Computed values

We ran r2SCAN+rVV10 on the short-circuited ZrN(111)/Pca2_1-ZrO2(001)/ZrN(111) heterostructure with each electrode terminated by its Zr plane (thickness: 8 cation planes, electrodes: ZrN (B1) strained to the film, model: abrupt single-domain, P reference: cubic fluorite) (remark: this method missed its lab check; the electrode is strained by up to 6.2%; a band edge is near the Fermi level in r2SCAN+rVV10, so carriers may spill into the film; includes any change in the interface's bonding) and found that its effective screening length of the electrodes is 0.059 Å.